First-principles data

Calculations on the reaction O-SiH2(OH)* + H2O → O-SiH(OH)2* + H2 (co-reactant's ligand exchange; following O-H* + SiH2(NEt2)2 → O-SiH2(NEt2)* + HNEt2 and then O-SiH2(NEt2)* + H2O → O-SiH2(OH)* + HNEt2; the grafted Si is bonded to one O of the surface) on α-cristobalite SiO2(101) with 4.9 single silanols per nm² (1.63 nm² cell) with HSE06-D3(BJ)//r2SCAN+rVV10 with a ωB97M-V cluster correction (remark: r2SCAN+rVV10 missed its lab check on barriers; a higher saddle may lie on the way) yield an activation barrier (from the adsorbed state) of 1.71 eV, a transition-state energy (relative to the separated reactants) of 0.95 eV and a reverse barrier (from the adsorbed products) of 2.24 eV.